Computed values

## Ta4AuC2As (space group P-6m2, no. 187)
r²SCAN results
bulk modulus: 231 GPa

## BaPr2NiO5 (space group Immm)
r2SCAN+U results
bulk modulus: 128 GPa

## Sr8Sb5Te (space group I-4)
r2SCAN+rVV10 results
bulk modulus: 36 GPa

## BiAs (space group R3m, no. 160)
r2SCAN+rVV10 results
bulk modulus: 46 GPa

## CaTiO(PO4) (space group C2/c)
r2SCAN+U results
bulk modulus: 114 GPa

## Mn5OF11 (space group P1, no. 1)
r2SCAN+U results
bulk modulus: 31 GPa

## NiCr2Ti3(PO4)6 (space group P1, no. 1)
r2SCAN+U results
bulk modulus: 128 GPa

## La2MnRh3As4 (space group P-4m2, no. 115)
r²SCAN results
bulk modulus: 121 GPa